* NiRhBi4 (P2/m, no. 10), (10-1) facet, no spin: DFT (r2SCAN) surface energy 0.74 J/m2
* BaIn4O7 (Cmcm), (110) surface: DFT (r2SCAN) surface energy 0.97 J/m2
* LaSc7Au8Ge8 (P3m1, no. 156), (10-11) facet: DFT (r2SCAN) surface energy 1.14 J/m2
* KNbS2 (P63/mmc, no. 194), (0001) facet: DFT (r2SCAN) surface energy 0.54 J/m2
* Ti2Fe3Zn (P-3m1, no. 164), (11-21) facet: DFT (r2SCAN) surface energy 2.08 J/m2
* FePd12Pt3 (Im-3m), (211) surface: DFT (r2SCAN) surface energy 1.79 J/m2
* ThAl4C4 (I4/m, no. 87), (130) facet: r2SCAN+rVV10 surface energy 1.73 J/m2
* Hf3NiPt2 (C2/c, no. 15), (010) facet, no spin: DFT (r2SCAN) surface energy 1.81 J/m2
* CaSnAs2 (R-3m, no. 166), (10-17) facet: r2SCAN+rVV10 surface energy 0.51 J/m2
* CsCuTe (R-3), (10-10) surface: DFT (r2SCAN) (remark: perhaps lowered by a distortion) surface energy 0.19 J/m2
* LaBiO3 (Pnma), (121) surface: DFT (r2SCAN) (remark: perhaps lowered by a distortion) surface energy 0.36 J/m2
* Ag2PbMgS4 (I-4), (101) surface: r2SCAN+rVV10 surface energy 0.50 J/m2